Computed values

## lead(II) zirconate [#148]
HSE06 results
computed minimum vertical gap between the valence and conduction bands: 4.64 eV

## O10 Sn4 Zr1 [#2]
HSE06 results
computed minimum vertical gap between the valence and conduction bands: 3.60 eV
computed E_gap with SO coupling: 3.61 eV